Simulation summary

At the DFT-HSE06 level, tetragonal ordered PbS₀.₂Se₀.₈ [I4/m] shows a theoretical band gap of 0.69 eV. At the DFT-PBEsol level, LaAuGa6 [P4/mmm] shows a volume of 19.5 Å³ per atom.